Computed values

molecular N₂ trapped interstitially in an amorphous In/Ga/Zn oxide, In:Ga:Zn = 2:2:1, site beside a cavity, molecular N₂ when q = 0, no metal–N bond at either end, n-type limit with EF at the CBM, vs. N₂ gas by HSE06 (remark: a learned potential made the glass; not checked against measurements; without dispersion; one site in one model) → defect formation energy, q = 0 1.41 eV
CH₂OH on the mixed nitrogen/titanium-terminated TiN (100) surface by rev-vdW-DF2 (remark: this method missed its lab check) → formation energy w.r.t. CH₄(g) + H₂O(g) + H₂(g) 1.20 eV
an O vacancy holding one H in amorphous InGaZnO4 (cooled at 270 K/ps), mean over 3 sites with 2 In + 2 Zn around the site, Fermi level at the conduction band minimum, against ½O2 and ½H2 by HSE06 (remark: a learned potential made the glass; not checked against measurements; some of its traps are shallow in r2SCAN, and may ionise in a larger cell) → defect formation energy, q = -1 4.35 eV
NH₂/Rh(211) adsorption system by optB88-vdW//rev-vdW-DF2 (remark: the same calculation in rev-vdW-DF2 missed its lab check) → energy of formation from NH₃(g) and H₂(g) -1.00 eV
F at an interstitial site in amorphous In-Ga-Zn oxide (In:Ga:Zn = 2:1:2 at. ratio), fluoride site at q = -1, bond lengths F–Zn 2.18 Å, F–In 2.30 and 2.45 Å, Fermi level at the CBM, relative to ½F₂ by HISS (remark: a learned potential made the glass; not checked against measurements; one site in one model) → defect formation energy, q = -1 -3.51 eV
O(ads) on Ru(10-15) with an existing C₂H₅ coverage of 5.9 nm⁻², 1.35 nm² surface supercell by rev-vdW-DF2 (remark: this method missed its lab check on clean surfaces; the layer rearranges into a lower form than its reference; the search may have missed a lower arrangement of the layer) → energy of formation from H₂O(g) and H₂(g) -0.36 eV, shift in adsorption energy vs. the clean surface (positive if weaker) 0.41 eV
an O vacancy near the interface of Al2O3 on 4H-SiC(0001), 1.8 Å into the amorphous Al2O3 from interface 2, the C face, (000-1), of 4H-SiC against Al2O3, at a site bonded to 3 Al, Fermi level at the VBM of 4H-SiC, against O2 molecules by HISS (remark: one site in one model; not converged with the cell's size; not checked against measurements) → formation energy (q = -2) 12.69 eV
H_i near the SiO₂/4H-SiC interface, polar (0001) and (000-1) faces, 4.6 Å into the 4H-SiC from interface 1, the Si face, (0001), of 4H-SiC against SiO2, bonded to 1 C + 1 Si at charge +1, bonded to 3 Si at charge -1, Fermi level at the VBM of 4H-SiC, against H2 molecules by HSE06 (remark: one site in one model; its depth differs with its charge; not checked against measurements) → formation energy (q = -1) 4.06 eV
RuH(PF₃) adsorbed on the (100) facet of RuAl with Al as the terminating layer by r2SCAN+rVV10//rev-vdW-DF2 (remark: the same calculation in rev-vdW-DF2 missed its lab check) → ΔEf [Ru(s), HF(g), PH₃(g), H₂(g) reference] -2.55 eV
V_O near the a-Al₂O₃/a-In₃GaZn₂O₈ interface, site with 1 Ga, 2 In and 1 Zn neighbors in amorphous In₃GaZn₂O₈, 3.9 Å away from interface 1, electron chemical potential at the a-In₃GaZn₂O₈ VBM, with respect to O₂ molecules by HSE06 (remark: one site in one model; the defect moves or rebonds away from this site; not converged with the cell's size; a lower structure may be missing; not checked against measurements) → formation energy (q = +2) -2.54 eV
CH₂CHCC/Mo(321) adsorption system by rev-vdW-DF2 (remark: this method missed its lab check) → energy of formation from CH₄(g) and H₂(g) 2.53 eV
Al(N(CH3)2)(Me-amd) adsorbed on Al/Rh-terminated RhAl(110), Me-amd: N,N'-dimethylacetamidinate by rev-vdW-DF2 (remark: this method missed its lab check) → ΔEf [Al(s), CH₄(g), NH₃(g), H₂(g) reference] 2.54 eV
atomic Pt adsorbate on the Si-terminated PtSi(011) slab (axis setting b < a < c) by r2SCAN+rVV10//rev-vdW-DF2 (remark: the same calculation in rev-vdW-DF2 missed its lab check) → formation energy relative to Pt(s) 0.51 eV
F at an interstitial site in amorphous In-Ga-Zn oxide (In:Ga:Zn = 1:4:1 at. ratio), fluoride site in the -1 state, F bound to 2 Ga (1.96, 2.11 Å), EF at the CB edge, ref. ½F₂ by r²SCAN (remark: a learned potential made the glass; not checked against measurements; one site in one model) → defect formation energy, q = -1 -3.07 eV
Ir(cyclo[C(CHCH3)CHCHCHCH]) adsorbed on Al/Ir-terminated IrAl(110) by rev-vdW-DF2 (remark: this method missed its lab check) → formation energy (reference species: Ir(s), CH₄(g), H₂(g)) 6.79 eV
AlI2 adsorbed on Cu(111) by rev-vdW-DF2 (remark: this method missed its lab check) → formation energy (reference species: Al(s), HI(g), H₂(g)) -3.33 eV
Mo((CH3)3CN)2(CH3NCH2)(N(CH3)2) adsorbed on Mo/N-terminated β-Mo2N(001) by r2SCAN+rVV10//rev-vdW-DF2 (remark: the same calculation in rev-vdW-DF2 missed its lab check; the program warned about an electronic state) → ΔEf [Mo(s), CH₄(g), NH₃(g), H₂(g) reference] 6.15 eV
HCOO adsorbed on the MeCp-precovered Ir(111) surface (1.9 MeCp/nm²), 1.61 nm² surface supercell by rev-vdW-DF2 (remark: this method missed its lab check on clean surfaces) → formation energy w.r.t. H₂O(g) + CH₄(g) + H₂(g) 1.16 eV
an N vacancy near the interface of SiO2 on Si3N4, 5.8 Å into the amorphous Si3N4 from interface 1, at a site bonded to 3 Si, Fermi level at the VBM of amorphous Si3N4, against N2 molecules by r²SCAN (remark: one site in one model; includes a wider rearrangement of the stack; not checked against measurements) → formation energy (q = +1) 1.43 eV, formation energy (q = 0) 2.90 eV, formation energy (q = -3) 11.49 eV
O vacancy in the near-interface region of amorphous HfO₂ on a single MoS₂ layer, molecular O₂ reference state, Fermi level at Ev of the MoS₂ monolayer, site bonded to 4 Hf lying 5.2 Å into amorphous HfO₂ from interface 1 by r2SCAN+rVV10 (remark: one site in one model; not checked against measurements) → formation energy (q = +1) 4.15 eV, formation energy (q = 0) 6.39 eV
SiH₂I adsorbate on the silicon-terminated (112) face of tetragonal-phase MoSi₂ by RPBE//rev-vdW-DF2 (remark: the same calculation in rev-vdW-DF2 missed its lab check) → formation energy w.r.t. SiH₄(g) + HI(g) + H₂(g) -1.13 eV
Ir(acac)(CO) adsorbed on Si-terminated IrSi(011) (axes b < a < c), acac: acetylacetonate by r2SCAN+rVV10//rev-vdW-DF2 (remark: the same calculation in rev-vdW-DF2 missed its lab check) → ΔEf [Ir(s), CH₄(g), H₂O(g), H₂(g) reference] 5.12 eV
hydrogen interstitial (H_i) in amorphous In-Zn oxide with In:Zn = 1:3, average for 5 sites where 2 In and 1 Zn surround the hydroxyl oxygen, Fermi energy at the conduction band edge, chemical potential set by ½H₂ by HSE06 (remark: a learned potential made the glass; not checked against measurements) → defect formation energy, q = +1 -0.71 eV
N_O in amorphous In-Ga-Zn-O (In:Ga:Zn = 2:1:1), O site originally coordinated by two Zn (1.99, 2.02 Å) and two In (2.15, 2.17 Å), Fermi level at the CBM, relative to ½N₂ and ½O₂ by DD-PBE0 (remark: a learned potential made the glass; not checked against measurements, and a related check on crystals missed; a single hole may be bound too weakly; one site in one model) → defect formation energy, q = 0 4.96 eV
Cl on O's site in amorphous In-Ga oxide (In:Ga = 1:2), mean over sites, Fermi level at the conduction band minimum, against ½Cl2 and ½O2 by HSE06 (remark: a learned potential made the glass; not checked against measurements) → defect formation energy, q = +1 2.17 eV
CH3C(CH3)NCHC adsorbed on Si-terminated NiSi2(111) by optB88-vdW//rev-vdW-DF2 (remark: the same calculation in rev-vdW-DF2 missed its lab check) → formation energy w.r.t. CH₄(g) + NH₃(g) + H₂(g) 5.65 eV
oxygen interstitial near the heterointerface of an amorphous Al₂O₃ film on amorphous InGaZnO₄, d = 1.5 Å from interface 1 into a-InGaZnO₄, bonding: 1 O (q = +2), 1 Al + 1 Ga (q = -2), EF = VBM of a-InGaZnO₄, reference: molecular O₂ by HSE06 (remark: one site in one model; includes a wider rearrangement of the stack; the defect moves or rebonds away from this site; not converged with the cell's size; its depth differs with its charge; not checked against measurements) → formation energy (q = -2) 3.64 eV
interstitial O in amorphous In-Ga-Zn oxide (In:Ga:Zn = 5:1:6), at a site where it rests at charge 0 as a peroxide ion, with O bonded to In at 2.20 Å, In at 2.28 Å, In at 2.55 Å, and O bonded to In at 2.23 Å, In at 2.28 Å, Zn at 2.40 Å, Fermi level at the conduction band minimum, against ½O2 by HISS (remark: a learned potential made the glass; not checked against measurements, and a related check on crystals missed; one site in one model) → defect formation energy, q = 0 0.71 eV
interstitial Cl in amorphous In-Zn oxide (In:Zn = 1:2), at a site where it rests at charge -1 as a chloride ion, with Cl bonded to Zn at 2.47 Å, Zn at 2.50 Å, Zn at 2.61 Å, In at 2.65 Å, Fermi level at the conduction band minimum, against ½Cl2 by HSE06 (relaxed in HSE06) (remark: a learned potential made the glass; not checked against measurements; one site in one model) → defect formation energy, q = -1 -1.04 eV
Ni(CH3CH(CH3)NC(CH3)NC(CH3)CH3)(iPr-amd) adsorbed on Ni-terminated δ-Ni2Si(100) (axes b < a < c), iPr-amd: N,N'-diisopropylacetamidinate by r2SCAN+rVV10//rev-vdW-DF2 (remark: the same calculation in rev-vdW-DF2 missed its lab check; some starts fell apart, so it may be short-lived) → ΔEf [Ni(s), CH₄(g), NH₃(g), H₂(g) reference] 12.82 eV
V_O near the a-HfO₂/a-InGaZnO₄ interface, 0.0 Å into the amorphous HfO2 from interface 1, at a site bonded to 2 Hf + 1 In + 1 Zn, Fermi level at the VBM of amorphous InGaZnO4, against O2 molecules by HISS (remark: one site in one model; includes a wider rearrangement of the stack; not checked against measurements) → formation energy (q = 0) 3.45 eV
titanium disilicide (Fddd, orthorhombic), neutral V_Si defect, rich limits from the elemental reference phases or the onset of spontaneous vacancy formation, neglecting secondary compound phases by RPBE on r2SCAN geometries (remark: not checked against measurements) → Ti-rich formation energy 1.56 eV, Si-rich formation energy 2.34 eV